Simulation summary

Crystal	Space group	System	Functional	E_cleav [meV/Å²]	Azimuthally averaged tensile surface stress [N/m]
C7H3NO4Pb(100) surface	P2_1/c, no. 14	terminated by half a layer of H, with H beneath	r²SCAN+rVV10	16.7	-0.1